ZnAg₂Br₂Cl₂ (021) (space group C2)
functional: r2SCAN+rVV10
surface energy per unit area: 0.31 J m-2

Ga₅Mn₂Sc (space group I4/mmm)
functional: r2SCAN
bulk modulus K: 88 GPa

AlTa2O6 (space group Cmmm)
functional: r2SCAN0
remark: without LO-TO splitting
maximum zone-center phonon frequency (no LO-TO splitting): 903 cm-1

La₃Sb₂S (space group P3̄m1)
functional: r2SCAN+rVV10, with independent particles
k_film(248 nm): 1.70
index of refraction of the film at 248 nm: 2.28

Ga₉Cu₂Y₃ (123) (space group Immm)
functional: r2SCAN
workfunction: 4.15 eV

VB₃ (space group C2/m)
functional: r2SCAN with the coupling to phonons
Sommerfeld constant γ from r2SCAN: 2.21 mJ/(mol K²)

HgIn6Te4 (space group P-1)
functional: r2SCAN+rVV10, with independent particles
k_film(193 nm): 1.92
index of refraction of the film at 193 nm: 0.79

TlNaS₃ (space group Cm)
functional: HSE06
calculated Eg (direct): 2.12 eV

Al₄W₂Sc (space group I4/mmm)
functional: PBEsol
E_f: -0.26 eV/atom

Co₅Fe (101̄3) (space group P3̄m1)
functional: r2SCAN
surface energy per unit area: 2.69 J m-2

LiCuAl2Te4 (space group I-4)
functional: r2SCAN+rVV10
BTE-calculated LTC along the a axis at 300 K using r2SCAN: 7.00 W/(m·K)
κL along b at 300 K (r2SCAN, phonon BTE): 7.00 W/(m·K)
κL along c at 300 K (r2SCAN-BTE): 7.30 W/(m·K)
mean free path above which phonons carry half of the heat at 300 K (Boltzmann transport, r²SCAN): 148.2 nm
r2SCAN-BTE orientationally averaged lattice thermal conductivity at 300 K in the isotopically pure limit: 7.27 W/(m·K)
four-phonon (4ph) share of scattering among the phonons responsible for heat transport at 300 K from the Peierls–Boltzmann equation in r2SCAN: 15.8 %

Ag2MgSiS4 (space group I-42m)
functional: r2SCAN
atomic volume: 21.7 Å³/atom

LaYO₄ (space group Cm)
functional: HSE06
calculated VBM–CBM gap: 5.52 eV

pyrite-type ZnSe₂, element: Zn
functional: r2SCAN, harmonic
RMS displacement of Zn along one axis at 298 K (r2SCAN): 0.133 angstrom

Cu₅SrP₂ (space group R3̄m)
functional: r2SCAN
atomic volume: 16.8 Å³/atom

K2Zn5As4 (space group Cmcm)
functional: HSE06
HSE06 Fermi surface complexity factor for electrons: 1.9
HSE06 electron effective mass along the lightest direction: 0.15 m_e
maximum eigenvalue of the electron effective mass tensor at the HSE06 level: 0.24 m_e
smallest HSE06-calculated vertical energy difference between the electron band and the next band near the CB edge: 0.32 eV
assured electron complexity factor (HSE06): 1.89
assured conduction-band density of states effective mass at the HSE06 level: 0.28 m_e

trigonal YOF
functional: HSE06
remark: or more
largest eigenvalue of the HSE06 hole effective mass tensor: 50 m_e

Al₂CS (space group P3̄m1), temperature: 300
functional: HSE06+D3
BTE-predicted c-direction phonon thermal conductivity κph at 300 K in HSE06: 6.10 W/(m·K)

ZnMg₄Se₅ (space group R3m)
functional: HSE06
magnetization M: 0.00 Bohr magnetons per atom

MoZnO₄ (space group P2/c)
functional: derived from HSE06, and from the Bethe-Salpeter equation (on r2SCAN's bands, from G0W0's gap), with any spin-orbit correction
first bright exciton energy with spin-orbit correction: 3.22 eV

B₈O (111̄) (space group Cm)
functional: r2SCAN
remark: may be polar
surface energy per unit area: 2.70 J m-2

Zn₂Ge₂As₃P (space group C2)
functional: ensemble Monte Carlo (on r2SCAN's valleys corrected by HSE06)
electron drift velocity under an applied field of 100 kV/cm: 0.63 10⁷ cm/s

Ga₄Ni₉Mn₃ (space group Pm3̄m)
functional: r2SCAN+DMFT at 600 K with a fixed double counting
sensitivity of the electrical resistivity to a factor-of-ten decrease in the assumed scattering rate: 42 %
thermoelectric power factor S²σ of the paramagnetic phase at 600 K from DMFT: 0.4 μW/(cm K²)
electronic thermal conductivity κe in the paramagnetic state at 600 K from DMFT: 18.4 W/(m·K)

Zr₄HfN (space group C2/c)
functional: anisotropic Eliashberg theory in r2SCAN
anisotropic Eliashberg Tc (r2SCAN): 0.2 K